Computed values

1. V$_{5}$CrRu$_{2}$ intermetallic [I4/mmm, No. 139]: DFT (r2SCAN) log moment slope with log volume 10.3, hydrostatic bulk modulus 214 GPa
2. La$_{2}$Ni$_{16}$Cu intermetallic [R3m, No. 160]: DFT (r2SCAN) log moment slope with log volume 1.24, hydrostatic bulk modulus 155 GPa